DFT results

HSE06 run on vacant In site near the boundary between non-crystalline HfO₂ and non-crystalline In₂O₃, 3.0 Å deep in a-In₂O₃, measured from interface 1 (remark: one site in one model; a metastable level; the glass itself may hold the carrier; includes a wider rearrangement of the stack; this method missed its lab check) finished: (+1/0) charge transition level above the a-In₂O₃ VBM = 1.60 eV, (0/-1) charge transition level above the a-In₂O₃ VBM = 1.41 eV, (-2/-3) charge transition level above the a-In₂O₃ VBM = 1.35 eV